DFT results

Formula	Space group	Case	Functional	Result	observed
3C-SiC	F-43m, no. 216	uniaxial strain ∥ [110]: +3%, transverse dimensions constant	PW91	hole mass (harmonic mean over directions) 0.487 m_e; energy relative to the unstrained cell 13.70 meV/atom; uniaxial stress, positive in tension 13.62 GPa	unstrained SiC (3C, F-43m): hole mass 0.45 m_e
In2Ag9Au	Cmmm, no. 65	-	GGA-PBE	lattice constant a 5.941 Å; lattice constant b 17.84 Å; lattice constant c 4.211 Å; density 10.40 g/cm³; mean distance to the nearest neighbour 2.940 Å; shortest distance from Au to its first shell of neighbours 2.942 Å	-